Calculated properties

At the GGA-PBEsol level, Sn on the Zn site (Sn_{Zn}) (site 4 of 7) in ordered Mg₀.₁₂₅Zn₀.₈₇₅O (#160) (1 in 21) shows a substitution energy of 1.36 eV.

According to r²SCAN, Sn on the As site (Sn_{As}) in Pt₅GaAs (#123) (1 in 4) has a substitution energy of 0.05 eV.

At the GGA-PBEsol level, P on the N site (P_{N}) in Ca₄Pd₂N (#139) (1 in 5) shows a substitution energy of 1.30 eV.

According to GGA-PBEsol, Na on the Hg site (Na_{Hg}) in metacinnabar (HgS) (1 in 16) has a substitution energy of -0.67 eV.